hydroxylated (101) surface of α-cristobalite SiO<sub>2</sub>, 4.9 OH nm⁻², all single silanols, reaction O-Co(iPr-amd)* + H2S → O-Co(SH)* + HiPr-amd (co-reactant's ligand exchange; following O-H* + Co(iPr-amd)2 → O-Co(iPr-amd)* + HiPr-amd; the grafted Co is bonded to one O and one OH of the surface; iPr-amd = N,N'-diisopropylacetamidinato), 1.63 nm² slab cell | RPBE//r2SCAN+rVV10 (remark: r2SCAN+rVV10 missed its lab check on barriers; the reference surface isn't in its lowest form; the reference surface relaxed to a lower form) | activation barrier (from the adsorbed state) 0.23 eV | transition-state energy (relative to the separated reactants) 0.26 eV | reverse barrier (from the adsorbed products) 0.91 eV | overall barrier (largest rise from any state to a later one, desorption included) 0.26 eV
non-crystalline In<sub>2</sub>O<sub>3</sub>, reaction In-O + NH3 → In-NH2 + H-O of one molecule with one In-O bond, for one 2.24 Å bond chosen as representative, with 6 O around the In under attack and 4 In around the leaving O, at 99°, 100° and 103° to the bond | r2SCAN on r2SCAN+rVV10 geometries (remark: barely checked against measurements; a learned potential made the glass; other bonds change too; probably about 0.2 eV too low, to judge by coupled cluster on molecules; the search is unsure in glasses with a metal; includes the molecule's move from another atom, where it may react more easily; the attacked bond doesn't fully break) | activation barrier (from the molecule's lowest state beside the bond) 0.91 eV